Calculations on HfTi2SiC4 (#156) with PBEsol yield a mean electron mass of 0.60 m_e.
Calculations on scandium vanadate (#13) with MS1 yield a mean electron mass of 3.13 m_e.